DFT results

At the PET-OMat-S (machine-learned potential) level, As1 Au2 B1 Ba1 (I4mm, tetragonal) shows a frequency of the lowest Γ-point optical mode (negative values denote imaginary frequencies) of 27.87 cm⁻¹.

At the vdW-DF-cx level, Ca3GeO (Imma) (+2.25% biaxial strain in the (001) plane) shows a frequency of the lowest Γ-point optical mode (negative values denote imaginary frequencies) of 31.19 cm⁻¹.

At the HSE06 level, Cd1 In1 Pd1 Ru1 (F4̄3m, cubic) (on the lattice of MgRuPdIn) shows a frequency of the lowest Γ-point optical mode (negative values denote imaginary frequencies) of 168.0 cm⁻¹.

According to PBEsol, NbPdGe (I4mm) has a frequency of the lowest Γ-point optical mode (negative values denote imaginary frequencies) of 121.2 cm⁻¹.

According to N12, Li2 Pd3 Zn1 (P4/mmm, tetragonal) has a frequency of the lowest Γ-point optical mode (negative values denote imaginary frequencies) of 86.55 cm⁻¹.

At the PBEsol level, β-cristobalite SiO₂ (I4̄2d, tetragonal) (+1% uniaxial strain along [110]) shows a frequency of the lowest Γ-point optical mode (negative values denote imaginary frequencies) of 117.9 cm⁻¹.

According to r2SCAN+D3(BJ)-ATM, B1 Bi1 O4 Sr1 (C2/m, monoclinic) has a frequency of the lowest Γ-point optical mode (negative values denote imaginary frequencies) of 47.63 cm⁻¹, a mean high-frequency relative permittivity of 4.031 and a n∞ (orientational average) of 2.008.

According to r2SCAN+D3(BJ), Ga4 S2 Se1 Te1 (Cm, monoclinic) (-1% biaxial strain in the (100) plane) has a frequency of the lowest Γ-point optical mode (negative values denote imaginary frequencies) of 60.26 cm⁻¹.